Task: estimate the r2SCAN meta-GGA result for tetragonal FeIn₃ in P4₂/mnm, #136 (no spin).
Answer: ΔHf 0.14 eV per atom